DFT results

- clean Ru(0001) surface, reaction Mo(NtBu)2(NMe2)2 → Mo(NtBu)2(NMe2)* + NMe2* (Mo(NtBu)2(NMe2)2 = bis(tert-butylimido)bis(dimethylamido)molybdenum), 1.57 nm² surface unit cell, gas-phase pressure of 10 Pa: transition-state theory on rev-vdW-DF2//r2SCAN+rVV10 (remark: this method missed its lab check on sticking probabilities; a higher saddle may lie on the way; the saddle covers only part of the step; the saddle may be that of another motion) log10(r_net / s⁻¹) per site at 150 °C, competing reactions neglected 4.2, log10(r_net / s⁻¹) per site at 250 °C, competing reactions neglected 4.1, log10(r_net / s⁻¹) per site at 350 °C, competing reactions neglected 4.1, log10(r_net / s⁻¹) per site at 450 °C, competing reactions neglected 4.0
- α-cristobalite SiO₂(101) surface with 2.4 OSi(CH3)3 and 2.4 OH groups per nm², Al atom (bonded to 2 C and Cl, and to O of the surface) of intact adsorbed AlMe2Cl, at a coverage of 0.61/nm²: r2SCAN ΔSCF on r2SCAN+rVV10 geometries (remark: its lab check passed, but had no case like this; one of several forms of this termination; its calibration, in a metal, may not carry over) BE(Al 2p3/2) relative to E_vac of the surface prior to adsorption (single-line experimental calibration) 78.37 eV
- RuCp2 adsorbed on fluorinated β-Ga2O3(010), with 2.9 terminal F and 8.7 bridging F per nm², coverage 0.73 × 10¹⁴ cm⁻², molecular state: HSE06-D3//r2SCAN+rVV10 (remark: not checked against measurements; the surface is metastable, as it has a lower form; a bond of the surface opens) adsorption energy, negative when adsorption is favourable -1.45 eV
- gas-phase ion-pair formation e⁻ + AcOEt → CH3CHOC(O)CH3⁺ + H⁻ + e⁻, parent molecule: ethyl acetate: r2SCAN-D4//ωB97X-D3(BJ) (remark: not checked against measurements) minimum energy thermochemically required for the reaction at 0 K 9.93 eV
- bulk diffusion of Fe in fcc Cu: DFT (PBEsol) (remark: the same calculation in r2SCAN missed its lab check) overall diffusion activation energy (migration plus any defect formation) 2.16 eV
- isolated neutral Ba–Ir atom pair, pair energy minus the sum of the isolated-atom energies, lowest state found: scalar-relativistic Hartree-Fock (remark: not checked against measurements) interatomic potential energy U(r) at r = 0.9 Å 545.1 eV, interatomic potential energy U(r) at r = 1 Å 342.4 eV, interatomic potential energy U(r) at r = 1.1 Å 215.0 eV
- cyclo[C(CH₃)(NCH₃)N(CH₃)SiH](ads) → SiHC(CH₃)(NCH₃)₂(ads) on Ir(111): optB88-vdW//rev-vdW-DF2 (remark: the same calculation in rev-vdW-DF2 missed its lab check; a bond is so stretched that an adsorbate may be little more than its pieces; only an estimate, as no saddle converged; a reactant or product has no intact minimum; further bonds break past the saddle) reaction barrier measured from the adsorbed reactant 1.29 eV
- the reaction SiHOC(CH3)(CHC(CH3)(O))* → acac* + SiH* on Rh(111), acac: acetylacetonate: rev-vdW-DF2 (remark: not checked against measurements) reaction energy at infinite separation of the adsorbed species 0.34 eV